Computed values

the gas-phase reaction AsCl2(NiPr2) → AsCl2 + NiPr2 was studied in a collision-limit estimate on ωB97M-V//PBE0-D3(BJ) (remark: not checked against measurements), where its upper limit of log10 k∞ (k∞ in s⁻¹) at 200 °C equals -7.0, its upper limit of log10 k∞ (k∞ in s⁻¹) at 300 °C equals -2.2 and its upper limit of log10 k∞ (k∞ in s⁻¹) at 400 °C equals 1.0.
The band of the rock of CH3 bonded to Si (the highest in wavenumber of 3 such; 2 modes per cell) at the reacting site after the step O-H* + SiMe3(NMe2) → O-SiMe2(NMe2)* + CH4 on amorphous SiO2 surface carrying 4.1 × 10¹⁴ OH/cm² (1.5 nm² cell) was studied in DFT (PBEsol) (remark: not checked against measurements; one small patch, and a learned potential made the glass; the product may have lower forms), where its IIR per cell (E ⊥ surface) equals 32 km/mol.
Within DFT (r2SCAN), an In atom (bonded to 5 O at 2.08 to 2.30 Å) in InGaZnO4 (amorphous, low density, 5.24 g/cm³) (defect-free, quenched sample 5) (remark: such values missed their lab check, which had only other elements; a learned potential made the glass) is found to have a ¹¹⁵In C_Q of -195 MHz and a ηQ of 0.74.
Within r2SCAN+rVV10, the etch step (*N)2(*NH)SiF + HF(g) + HF(g) → (*N)2SiF2···*NH2 + HF(g) (HF adding across the Si-N back bond (to *NH), with a second HF as the proton's relay) on β-Si3N4(0001) with 6.0 OH and 6.0 NH per nm² (1.50 nm² cell) (remark: the surface is metastable, as it has a lower form) is found to have a ZPE correction to the activation energy from the adsorbed state of 0.04 eV, a zero-point energy difference, transition state minus isolated reactants of 0.19 eV, an E_coads(with ZPE) − E_coads(without ZPE) for both molecules before reaction of 0.14 eV and a ZPE(separated products) − ZPE(separated reactants) of 0.15 eV.
Within HSE06 on r2SCAN geometries, a Zn atom (neighbours O at 1.91, 1.96, 1.97 and 2.11 Å; nearest metal Ga at 3.07 Å; 3.98 Å from the defect) at an O vacancy (charge +2; the missing O was bonded to 2 In, 1 Ga and 1 Zn; nearest metals Ga at 2.1 Å, In at 2.3 Å, Zn at 2.5 Å, In at 2.7 Å and Ga at 3.6 Å) in a-In–Ga–Zn–O with cation ratio In:Ga:Zn = 1:3:2 (remark: such values missed their lab check; a learned potential made the glass; includes a lasting rearrangement of the glass) is found to have a ⁶⁷Zn NMR quadrupolar coupling parameter C_Q of -19.2 MHz and a ηQ of 0.57.
Within ωB97M-V/SMD//B3LYP-D4, the reaction in which HF, acting with HCl, splits the Si–O bond of Si(CH3)(OH)2–OSiH3 (a cluster model of a low-dielectric-constant organosilicate) in water (3 further explicit waters, etchant at 1 mol/L, its parts already together, associative path) (remark: this method missed its lab check) is found to have a ΔG‡ component at 25 °C from the electronic energy in vacuum of -40.2 kJ mol⁻¹, a continuum solvation contribution to the Gibbs energy of activation at 25 °C of 35.0 kJ mol⁻¹, a ΔZPE‡ at 25 °C of 9.2 kJ mol⁻¹, a thermal contribution to the activation enthalpy (excluding zero-point energy) at 25 °C of 0.7 kJ mol⁻¹ and an entropic component of the activation free energy (−TΔS, 25 °C) of 53.3 kJ mol⁻¹.
the surface reaction CH2OH_ads → CHOH_ads + H_ads on RhAl(110), Al/Rh termination was studied in harmonic transition-state theory on rev-vdW-DF2 (remark: this method missed its lab check on barriers), where its log10(kf/s⁻¹) at 200 °C equals 7.1, its log10(kf/s⁻¹) at 300 °C equals 8.1, its log10(kf/s⁻¹) at 400 °C equals 8.8 and its 300 °C reverse rate constant per site at unit coverages, log10(k/s⁻¹) equals 7.8.
One Xe atom in hydrogenated amorphous silicon carbonitride (SiCN:H) with 21% H (modelled as Si46N32C26H28) (at one cell's lowest site, centred 2.35 Å from the nearest atom of the undisturbed glass, closest contact Xe to H 2.54 Å) was studied in r2SCAN on r2SCAN+rVV10 geometries (remark: not checked against measurements; the glass is a bond-switching model), where its ΔE_sol (free gas → dissolved state, negative if exothermic) equals 0.74 eV.
the reaction CH3C(O)CC(CH2)O* + O* → CH3C(O)CC(CH)O* + OH* on the Mo(110) surface was studied in harmonic transition-state theory on r2SCAN+rVV10//rev-vdW-DF2 (remark: the same calculation in rev-vdW-DF2 missed its lab check on barriers), where its log10 k_fwd (s⁻¹ per site, unit coverages) at 200 °C equals -2.3, its log10 k_fwd (s⁻¹ per site, unit coverages) at 300 °C equals 0.3, its log10 k_fwd (s⁻¹ per site, unit coverages) at 400 °C equals 2.2 and its 300 °C reverse rate constant per site at unit coverages, log10(k/s⁻¹) equals 7.2.
Within scalar-relativistic MP2, an isolated pair of neutral Ge and Tl atoms (lowest electronic state found, head-on collision, by centre-of-mass energy) (remark: not checked against measurements; lacks spin-orbit coupling, which matters here) is found to have a distance of closest approach r0 at E = 1 eV of 1.990 Å, a distance of closest approach r0 at E = 3 eV of 1.868 Å, a distance of closest approach r0 at E = 10 eV of 1.659 Å, a distance of closest approach r0 at E = 30 eV of 1.429 Å and a distance of closest approach r0 at E = 100 eV of 1.165 Å.
gaseous MnMe(CO)2 (name: dicarbonyl(methyl)manganese) was studied in ωB97X-D3(BJ), where its min. Mn-C distance (centre to ligand) equals 2.042 Å, its longest centre–ligand distance r_max(Mn–C) equals 2.061 Å, its θ_min(C–Mn–C) equals 94 deg and its widest C–Mn–C angle equals 133 deg.
The reaction Zn(C2H5)2(g) + NH2* → NH(ZnC2H5)* + C2H6(g) (exchange with a surface group; the two bonds swap partners) at a surface Ga atom on otherwise clean GaN(10-10) (a neighbouring N bears H, 1.32 nm² cell) was studied in r2SCAN+rVV10 (remark: the saddle covers only a later part of the step), where its Bader charge on the reacting N atom in the transition state equals -1.39 e, its Bader charge on the reacting H atom in the transition state equals 0.32 e, its Bader charge on the reacting Zn atom in the transition state equals 0.98 e and its Bader charge on the reacting C atom in the transition state equals -0.37 e.
Within r2SCAN molecular dynamics, the recoil ejection of SiCl from the surface of Cl-terminated Si(111) (one Cl per surface Si atom) (kick 50° from the outward normal at a random open azimuth to the group SiCl as a whole, which has 3 Si-Si bonds to the surface and whose Si lies 2.06 Å below the highest atom, 1.15 nm² cell at 0 K, one trajectory after a recoil of 8.811 eV) is found to have a magnetic moment enclosed by the atom-centred spheres of the SiCl at a simulation time of 175.3 fs of 0.02 μB, a magnetic moment enclosed by the atom-centred spheres of the SiCl at a simulation time of 210.76 fs of 0.16 μB and a magnetic moment enclosed by the atom-centred spheres of the SiCl at a simulation time of 243.68 fs of 0.22 μB.
Within DD-PBE0 on HSE06 geometries, the P(Si)-F(C) complex in 4H-SiC (space group P6_3mc, No. 186) (4H polytype, charge +1, spin 1/2, on the hexagonal site of Si and the quasi-cubic site of C, about C1 symmetry, nucleus: F with 2 Si at 1.77 Å, part of the defect, 2.58 Å from the atom with the most spin) is found to have an isotropic part of the fluorine-19 hyperfine coupling of 426 MHz, a ¹⁹F dipolar hyperfine coupling T (A∥ = A_iso + 2T) of 38.9 MHz and a spin-up minus spin-down electron count in the atom's Voronoi cell of 0.069 electrons.
Within DFT (LDA), V,N-codoped polar orthorhombic HfO2 (Pca2₁) with V on 3.12% of cation sites and N on 1.56% of anion sites (stress-free, one quasi-random Hf31VO63N cell, uniform polarization reversal through the tetragonal structure) (remark: not checked against measurements; the tetragonal structure is distorted) is found to have an activation barrier for ferroelectric switching of 82.9 meV per formula unit, a ΔE(reversed − initial), same dopant site occupancy of 3.4 meV per formula unit and a ferroelectric polarization Ps along c, half of the total reversal 2P_s of 55.5 μC/cm².
wurtzite GaN with La on 8.33% of the cation sites ((0001) film at -2% biaxial strain, one quasi-random Ga44La4N48 cell) was studied in DFT (LDA) (remark: not checked against measurements), where its thickness-extensional coupling factor squared, k_t² equals 1.3 %.